First-principles data

HfAl$_2$Ge (space group I4/mmm, #139); r2SCAN; net magnetic moment μ: 0.0 μB per atom
Ag2CdSiSe4 (space group Pmn21); r2SCAN; net magnetic moment μ: 0.0 μB per atom
Sn2TaNb(PO4)6 (space group R3); r²SCANh; net magnetic moment μ: 0.0 μB per atom
Li$_2$SrSnSe$_4$ (space group I$\bar{4}$2m, #121); r2SCAN; net magnetic moment μ: 0.0 μB per atom